Computed values

| Compound | Space group | Method | Result |
|---|---|---|---|
| Ta2SeS2 | No. 11 | r2SCAN | bulk modulus B0 88 GPa |
| KZnPuSe3 | Cmcm | r²SCAN+rVV10 | average partial charge on potassium by Bader partitioning 0.83 e; average partial charge on zinc by Bader partitioning 0.71 e; average partial charge on plutonium by Bader partitioning 1.72 e; average partial charge on selenium by Bader partitioning -1.09 e |
| YAc(BO3)2 | No. 15 | r2SCAN | number of electrons in occupied 2p states per B atom 1.0; barycentre of the filled part of the B 2p band referenced to the valence band edge Ev -4.34 eV; number of electrons in occupied 2p states per O atom 4.8; barycentre of the filled part of the O 2p band referenced to the valence band edge Ev -2.64 eV |
| green phase BaHo2CuO5 | - | r²SCAN+U | number of electrons in occupied 5p states per Ba atom 5.9; barycentre of the filled part of the Ba 5p band referenced to the valence band edge Ev -10.95 eV; number of electrons in occupied 5d states per Ho atom 1.3; barycentre of the filled part of the Ho 5d band referenced to the valence band edge Ev -2.71 eV; number of electrons in occupied 3d states per Cu atom 9.2; barycentre of the filled part of the Cu 3d band referenced to the valence band edge Ev -3.52 eV |